DFT results

Q: What does DFT-HSE06 give for the vacancy–vacancy complex (VO–VO) in m-HfO$_{2}$ (charge -1, spin 1/2, on the O site with 4 Hf at a mean 2.20 Å and the O site with 4 Hf at a mean 2.20 Å, about Ci symmetry, nucleus: Hf with 6 O at 2.05 to 2.26 Å, 3.42 Å from the atom with the most spin, mean of 2 alike) (remark: hardly checked against measurements for such a metal; the orbital term is left out, and may be large; the isotropic part lacks core polarization)?
A: The ¹⁷⁷Hf HFC principal value A$_{ii}$ (lowest in magnitude) is 2.63 MHz, the intermediate-magnitude principal value of the ¹⁷⁷Hf hyperfine tensor is 3.15 MHz and the ¹⁷⁷Hf HFC principal value A$_{ii}$ (greatest in magnitude) is 6.70 MHz.